Calculated properties

Calculations on Al$_4$CuPd$_3$Sr$_2$ in No. 115 with r2SCAN yield a width of hyperbolic range of 0.00 eV and a mean interband ε2 from 800 to 2500 nm of 42.